AuLiRb2H6 (I4/mmm) was studied in HSE, where its enthalpy of formation equals -0.17 eV atom⁻¹.
Within PET-OMAD-S (machine-learned potential), Cd3AsCl3 (Pm) is found to have an enthalpy of formation of -0.69 eV atom⁻¹.
Within GGA-PBEsol, Pt2CuPbO6 (Cmmm) is found to have an enthalpy of formation of -0.71 eV atom⁻¹.
Within HSE, In2Au4SbP (I4/mmm) (remark: doubtful: it includes the strain energy of another functional's geometry) is found to have an enthalpy of formation of 0.07 eV atom⁻¹.
Pt6CaB2 (P6/mmm) was studied in rMS-RPBEl, where its enthalpy of formation equals -0.56 eV atom⁻¹.
Within r2SCAN+D3(BJ), C14H14I2N2OZn (P-1) is found to have an enthalpy of formation of -0.20 eV atom⁻¹.
Cd2Zn2S2TeSe (P4/mmm) was studied in HSE, where its enthalpy of formation equals -0.41 eV atom⁻¹.
MgY2Ag (P4/mmm) was studied in rSCAN (remark: doubtful: it includes the strain energy of another functional's geometry), where its enthalpy of formation equals -0.22 eV atom⁻¹.
Hg2MgS3 (Cc) was studied in r²SCAN, where its enthalpy of formation equals -0.67 eV atom⁻¹.
Within r²SCAN, Ba2Pt (R-3m) is found to have an enthalpy of formation of -0.73 eV atom⁻¹.
Pb2Sn3Si (P3m1) was studied in DFT-LDA (remark: doubtful: it includes the strain energy of another functional's geometry), where its enthalpy of formation equals 0.22 eV atom⁻¹.
C12H4N2Se2 (P-1) was studied in r2SCAN+rVV10, where its enthalpy of formation equals 0.28 eV atom⁻¹.